First-principles data

Formula & Symmetry & Theory & Calculated energy gap [eV] & lab value \\
\hline
Sc$_3$Pt$_4$Zn & P4/mmm & r2SCAN & 0.00 & - \\
silicon dicarbide (SiC$_2$) & R$\bar{3}$m & HSE06 & 1.59 & - \\
germanium monosulfide (GeS) & Cmc2$_1$ & DD-RSH-CAM with spin-orbit coupling & 1.49 & GeS (orthorhombic, Pnma): band gap = 1.8 eV \\
In$_4$Ge$_4$Si$_4$AsP$_3$ & P2$_1$ & DD-RSH-CAM with spin-orbit coupling & 1.19 & - \\